* RbHgScSe3 (space group Cmcm, orthorhombic), gap: own, wavelength: 2000, thickness: 500: r2SCAN+rVV10 birefringence at 2000 nm 0.414